Simulation summary

HfO2 (space group Pca21), interstitial H, charge 0, spin 1/2, about C1 symmetry, nucleus: Hf with 7 O at 2.05 to 2.22 Å, 4.6 Å from the atom with the most spin
functional: PBEsol on HSE06 geometries
remark: hardly checked against measurements for such a metal; this charge is never the stable one; the electron may be partly the host's own; the orbital term is left out, and may be large; the isotropic part lacks core polarization
isotropic ¹⁷⁷Hf hyperfine coupling a: 30.9 MHz
axial ¹⁷⁷Hf hyperfine coupling b (A∥ = a + 2b): 1.08 MHz

HfZrO$_4$ (space group #7), native oxygen interstitial neighboring hydrogen in an interstitial position (O$_{i}$–H$_{i}$), polar orthorhombic phase, Hf and Zr in alternate (001) planes, charge 0, spin 1/2, about C1 symmetry, nucleus: Hf with 8 O at 2.10 to 2.64 Å, 2.13 Å from the atom with the most spin
functional: PBEsol on HSE06 geometries
remark: this charge is never the stable one; the isotropic part lacks core polarization
isotropic ¹⁷⁷Hf hyperfine coupling a: -10.6 MHz
axial ¹⁷⁷Hf hyperfine coupling b (A∥ = a + 2b): 0.60 MHz